Simulation summary

According to PBEsol on HSE06 geometries, Au on Si's site next to interstitial Li in diamond cubic Si (Fd-3m) (charge -1, spin 1/2, about C1 symmetry, nucleus: Si with 4 Si at 2.36 to 2.37 Å, 3.86 Å from the atom with the most spin) has a Voronoi spin population of the atom of 0.029 electrons.
At the r2SCAN+rVV10 level, the etch reaction MgCl2(s) + CH3SH(g) → MgCl(SCH3)(g) + HCl(g) of bulk crystalline MgCl2 (R-3m) shows a ΔE_rxn per atom removed (overall reaction) of 3.62 eV.
According to r2SCAN+rVV10 on rev-vdW-DF2 geometries, an ordered monolayer of the phosphonic acid C18H39O3P (R-PO(OH)2 → RPO3H* + ½ H2, R = octadecyl) on bare TiN(100) (remark: this kind of calculation missed its lab check) has a surface coverage that minimizes the energy per molecule (out of 3.2, 3.74 and 4.48) of 4.48 molecules/nm².
According to PBEsol on r2SCAN geometries, vacancy-mediated Zn diffusion in TaB2 (tantalum diboride) (P6/mmm) (occupying the Ta lattice site, associated with a missing Ta atom) (remark: not checked against measurements) has a binding energy of the solute–vacancy pair (positive values mean binding) of 0.02 eV.
At the HSE06 on r2SCAN geometries level, a Ga atom (bonded to 4 O; 3.18 Å from the defect) at an O vacancy with two H 2.2 and 4.7 Å away (charge +2; as one H on metal and a hydroxyl; the missing O was bonded to 2 In, 1 Ga and 1 Zn; the metals nearest to the vacant site are Zn at 2.0 Å, Ga at 2.1 Å, In at 2.5 Å, In at 2.9 Å and Ga at 3.2 Å) in amorphous In-Ga-Zn oxide (In:Ga:Zn = 1:2:1) (remark: such values missed their lab check; a learned potential made the glass) shows a ⁷¹Ga quadrupolar coupling constant C_Q of 15.1 MHz.
At the HSE06 level, Br replacing As in AlAs₈Ga₇ (F4̄3m) (site 16e of an ordered alloy, 4 Ga neighbours, ⟨d⟩ = 2.46 Å) (remark: a further charge may be stable) shows a highest stable charge state of 2 e and a lowest thermodynamically stable charge state of 0.00 e.
According to r2SCAN, a Ga atom (bonded to 3 O and 1 H; to 4 O without the defect; 1.48 Å from the defect) at an O vacancy holding one H (charge -1; as H on metal; the missing O was bonded to 2 Ga and 1 Zn; nearest metals Ga at 1.5 Å, Ga at 1.5 Å, Zn at 2.1 Å, Zn at 3.5 Å and Zn at 3.6 Å) in In-Ga-Zn oxide (amorphous, 1:4:1 metal atomic ratio) (remark: such values missed their lab check; a learned potential made the glass; metals trap two of the electrons, and in HSE06 such forms are almost never as stable as charge +1) has a ⁷¹Ga quadrupolar coupling constant C_Q of 8.8 MHz and an EFG tensor asymmetry of 0.54.
According to ωB97M-V/SMD//B3LYP-D4, the aqueous cleavage of the Ge-Ge bond of Ge(OH)F2-GeH3 (a cluster model of germanium) by OH⁻ (3 further explicit waters, etchant at 1 mol/L, associative path) (remark: this method missed its lab check) has a reactant complex (RC) electronic energy relative to infinitely separated reactants of -78.4 kJ mol⁻¹, a ΔE_el(separated reactants → TS1, Ge–O formation + 2 H transfers) of -54.9 kJ mol⁻¹, an electronic energy of INT1 (adduct) relative to the isolated reactants of -127.3 kJ mol⁻¹, a ΔE_el(TS2, Ge–Ge cleavage) vs. separated reactants of 10.3 kJ mol⁻¹, an electronic energy of the second intermediate (bond cleaved, new group on the central atom) relative to the separated reactants of 10.8 kJ mol⁻¹ and a third-step (H transfer) transition-state electronic energy relative to the reactants at infinite separation of 24.5 kJ mol⁻¹.
At the harmonic transition-state theory on optB88-vdW//rev-vdW-DF2 level, the reaction SiCl4* → SiCl3* + Cl* on Si-terminated tetragonal MoSi2(112) precovered with 1.8 C6H6 per nm² (periodic surface cell of 1.65 square nanometres) (remark: the same calculation in rev-vdW-DF2 missed its lab check on clean surfaces' barriers; may be too fast, as any rise to the separated fragments isn't counted) shows a log10 of the forward rate constant in s⁻¹ at 200 °C of 5.2, a log10 of the forward rate constant in s⁻¹ at 300 °C of 6.4, a log10 of the forward rate constant in s⁻¹ at 400 °C of 7.3 and a base-10 logarithm of the reaction probability per incident gas molecule at 300 °C, if not blocked by the layer of -3.4.
According to PBEsol, the band of the skeletal bend at CH bonded to two C and Hf (mixed with the bend of CH bonded to two C and Hf; the higher in wavenumber of 2 such; 3 modes per cell) at the reacting site after the step O-Hf(C5H5)2Cl* + H2O → O-Hf(C5H5)2(OH)* + HCl (earlier: HfCp2Cl2 binds at O-H and loses Cl as HCl) on alpha-cristobalite SiO2 (101) surface carrying 4.9 × 10¹⁴ single silanols/cm² (slab model with a cell area of 1.6 nm²) (remark: not checked against measurements; another conformer than in r2SCAN+rVV10; the product may have lower forms; rough, from few k-points) has an IR intensity per cell summed over both in-plane directions of 4.2 km/mol.
According to rev-vdW-DF2, an ordered monolayer of the phosphonic acid C6H7O3P (R-PO(OH)2 → RPO3H* + H*, R = phenyl, H* on a surface anion) on uncoated hexagonal La2O3 (0001) (packing density 3.74 molecules/nm², 2 per supercell) (remark: this kind of calculation missed its lab check; such tilts were far too large; protons moved, so the layer isn't quite the equation's product; includes a rearrangement of the surface) has an average inclination of the tails to the substrate normal of 24 deg.
According to HSE06 on r2SCAN geometries, a Ga atom (bonded to 4 O; 3.86 Å from the defect) at an O vacancy (charge +2; the missing O was bonded to 1 In and 2 Zn; nearest metals Zn at 2.0 Å, In at 2.2 Å, Zn at 2.4 Å, Ga at 2.7 Å and Ga at 2.7 Å) in a-InGaZnO4 (remark: such values missed their lab check; a learned potential made the glass) has a ⁷¹Ga quadrupolar coupling constant C_Q of 11.1 MHz.